First-principles data

crystal	symmetry	case	theory	remark	result
gaseous AuMe(PH3)	-	name: methyl(phosphine)gold	binary-encounter-Bethe (BEB) theory on G0W0 levels//ωB97X-D3(BJ)	not checked against measurements	peak total electron-impact ionization cross section 15.7 Å²; electron energy at the peak of the ionization cross section 68 eV
hydroxylated (101) face of α-cristobalite SiO2 with 4.9 OH nm⁻² present as single silanols	-	band of the O-H stretch of OH bonded to Hf (the 3rd highest in wavenumber of 3 such; one mode per cell) at the reacting site before the step Hf-O-H* + GaMe3 → Hf-O-GaMe2* + CH4 (earlier: HfCl4 binds at O-H and loses Cl as HCl, then H2O replaces the grafted group's Cl with OH, releasing HCl (three times)), supercell cross-section 1.6 nm²	r²SCAN+rVV10	such values missed their lab check in r2SCAN+rVV10	harmonic wavenumber 3807 cm-1; anharmonic wavenumber (Morse estimate) 3623 cm-1; harmonic wavenumber with D in place of H 2771 cm-1
reaction Ni(iPr-amd)2* → Ni(iPr-amd)* + iPr-amd* on Al/Ni-terminated NiAl(110)	-	iPr-amd: N,N'-diisopropylacetamidinate	harmonic transition-state theory on rev-vdW-DF2	this method missed its lab check on barriers	log10 of the forward rate constant in s⁻¹ (200 °C) 10.8; log10 of the forward rate constant in s⁻¹ (300 °C) 11.2; log10 of the forward rate constant in s⁻¹ (400 °C) 11.4; log10 of the backward rate constant in s⁻¹ (300 °C, per site at unit coverages) -2.5
bare a-HfO2 surface	-	Hf atom (in Cl3Hf; bonded to 3 Cl, and to 2 O of the surface) of reacted HfCl4 (split into Cl3Hf (on Hf and O) and Cl (on Hf)), at a coverage of 0.84/nm²	PBEsol ΔSCF on r²SCAN+rVV10 geometries	its lab check passed, but had no case like this; one small patch, and a learned potential made the glass; its calibration, in a metal, may not carry over; other products may be lower; less sure for a transition metal in a compound	core-level Hf 4f7/2 binding energy (from the vacuum level of the adsorbate-free surface, calibrated to one measured line) 21.96 eV
gas-phase DI of M = Ru(allyl)I(CO), e⁻ + M → RuI(CO) + allyl⁺ + 2 e⁻	-	-	CCSD(T)//ωB97X-D3(BJ)	not checked against measurements; some of this molecule's thresholds have a large triples correction; a ground state's spin is unsure	thermochemical threshold energy at 0 K 11.62 eV
TiAl3	I4/mmm	Ir diffusing by the vacancy mechanism, starting from an Ir_Al–V_Al pair, whose minimum-energy arrangement puts Ir on the Ti sublattice	PBEsol on r²SCAN geometries	the same calculation in r2SCAN missed its lab check	activation energy of diffusion at a fixed vacancy concentration 0.99 eV
H* on Ni-terminated delta-Ni2Si(100), axes b < a < c, pre-covered by 13.4 Si*/nm²	-	cell cross-section 1.05 nm^2	rev-vdW-DF2	the surface itself rearranges	net Bader charge on the adsorbate -0.63 e; work function change on adsorption -0.18 eV; highest harmonic wavenumber of the adsorbate 2054 cm-1
normal As–As bond in the vicinity of the GaAs(001)/Al2O3 interface (GaAs with As termination)	-	1.0 Å into the GaAs from interface 1, the upper As-terminated (001) face of GaAs against Al2O3, total charge 0, reaction: As-As + NH3 → As-NH2 + H-As	r²SCAN	one path at one site in one model; the products have a lower arrangement; not checked against measurements	energy of the final state relative to the neutral site alone and NH3 in the gas 1.18 eV